DFT results

AgLa2C3O9F (#187) / GGA-PBEsol / formation energy: -2.20 eV/atom
Sr3Mg2CoO6 (#5) / r²SCAN / formation energy: -2.57 eV/atom
BaB2GeO6 (#148) / LDA (remark: doubtful: it includes the strain energy of another functional's geometry) / formation energy: -2.69 eV/atom
Ba2ZnF6 (#164) / HSE / formation energy: -3.52 eV/atom
MgScSi2 (#123) / HSE / formation energy: -0.30 eV/atom
Cs2SF4Cl2 (#87) / HSE / formation energy: -1.74 eV/atom
SrGa2H2 (#164) / optB88-vdW / formation energy: -0.48 eV/atom
Li3MoO3F3 (#146) / r²SCAN / formation energy: -2.71 eV/atom
Ta2CN (Amm2) / SOGGA / formation energy: -0.80 eV/atom
YScCu2O2Te2 (#99) / r²SCAN / formation energy: -1.92 eV/atom
Mg3Pt2Au (#123) / PET-OMAD-S (machine-learned potential) / formation energy: -0.73 eV/atom
MnNi5 (P4/mmm) / r²SCAN (remark: not the ground state) / formation energy: -0.04 eV/atom
NbSn2S6 (#148) / HSE06+D3(BJ) / formation energy: -0.73 eV/atom
MnFe7 (Fm-3m) / SevenNet-l3i5 (machine-learned potential) / formation energy: 0.02 eV/atom
Ba2Y2O5 (#12) / LDA (remark: doubtful: it includes the strain energy of another functional's geometry) / formation energy: -3.53 eV/atom
BaCa2Ag (#123) / r²SCAN-L / formation energy: -0.11 eV/atom